DFT results

## L12 ScIr3
PET-OMAD-S (machine-learned potential) results
frequency of the lowest Γ-point optical mode (negative values denote imaginary frequencies): 124.0 1/cm

## HfIn2Sn [I-4m2]
r2SCAN results
frequency of the lowest Γ-point optical mode (negative values denote imaginary frequencies): 69.74 1/cm

## L12 FePt3, +1.5% uniaxial strain along [110]
r2SCAN results
remark: not the ground state
frequency of the lowest Γ-point optical mode (negative values denote imaginary frequencies): 96.64 1/cm

## Rb2SeO2F4 [I4/mmm]
HSE06 results
frequency of the lowest Γ-point optical mode (negative values denote imaginary frequencies): 35.36 1/cm

## La6As2Se3S [C2]
PBEsol results
frequency of the lowest Γ-point optical mode (negative values denote imaginary frequencies): 78.54 1/cm

## TaVPd2Si4 [P4/mmm]
N12 results
frequency of the lowest Γ-point optical mode (negative values denote imaginary frequencies): 60.06 1/cm

## BaSeWO6 [P3]
PET-OMAD-S+D3(BJ) (machine-learned potential) results
frequency of the lowest Γ-point optical mode (negative values denote imaginary frequencies): 72.26 1/cm

## Pd2AgSb [Fm-3m]
PBEsol results
frequency of the lowest Γ-point optical mode (negative values denote imaginary frequencies): 116.3 1/cm

## V2Cu [Fmmm]
HSE06 results
frequency of the lowest Γ-point optical mode (negative values denote imaginary frequencies): 111.5 1/cm

## LaIrGaN [P4/nmm]
HSE06 results
frequency of the lowest Γ-point optical mode (negative values denote imaginary frequencies): 47.34 1/cm

## LiAuSi2 [P-6m2]
SOGGA results
remark: doubtful
frequency of the lowest Γ-point optical mode (negative values denote imaginary frequencies): 79.93 1/cm

## ScAgSe2 [P3m1]
PET-OMat-S (machine-learned potential) results
frequency of the lowest Γ-point optical mode (negative values denote imaginary frequencies): 48.90 1/cm

## MoN2 [P63/mmc], +1.2% uniaxial strain along [11-20]
PBEsol results
frequency of the lowest Γ-point optical mode (negative values denote imaginary frequencies): 160.7 1/cm
mean κ_lat (T = 300 K): 121.4 W/m·K
300 K lattice thermal conductivity (LTC) transverse to the c axis: 119.1 W/m·K
κL,c(300 K): 126.0 W/m·K
directionally averaged lattice thermal conductivity at 300 K without isotope scattering: 169.1 W/m·K

## AgY2AsTe2 [I-4m2], on the lattice of AgIn2AsTe2
r2SCAN results
frequency of the lowest Γ-point optical mode (negative values denote imaginary frequencies): -30.02 1/cm

## Pt2CoAl3 [P4/mmm]
HISS results
frequency of the lowest Γ-point optical mode (negative values denote imaginary frequencies): 53.65 1/cm

## MgGa2GeN4 [I-42m], -0.5% uniaxial strain along [001]
HSE06 results
frequency of the lowest Γ-point optical mode (negative values denote imaginary frequencies): 211.4 1/cm